Task: estimate the DFT (PBE) result for Sc3InN4 in Cmmm (remark: doubtful: it includes the strain energy of another functional's geometry).
Answer: energy relative to the C2/m order with 46% unlike pairs -7.153 meV/atom